We ran r2SCAN+rVV10 on Pd2Si(0001) covered by Sn(100) and found that its separation work is 2.00 J/m^2, its work of adhesion W_ad (at most 2γ_metal) is 1.19 J/m^2, its Young's contact angle is 0 degrees and its equilibrium interface separation d_eq is 2.06 Å.

We ran r2SCAN+rVV10 with HSE06 band edges on a MoP(10-11) contact on tetragonal BaTiO3(100) (remark: this method failed a lab check: a barrier's change between two metals on one substrate) and found that its n-type barrier height is 0.30 eV and its p-type barrier height is 2.98 eV.

We ran r2SCAN+rVV10 with HSE06 band edges on a Ti2AlN(0001) contact on SiS2(100) (remark: this method failed a lab check: a barrier's change between two metals on one substrate) and found that its n-type barrier height is 2.11 eV and its p-type barrier height is 1.77 eV.

We ran r2SCAN+rVV10 on the InN(11-20)/tetragonal BaTiO3(110) interface (remark: this method missed its lab check) and found that its valence band offset (InN relative to BaTiO3) is 1.32 eV and its conduction band offset (InN relative to BaTiO3) is -0.83 eV.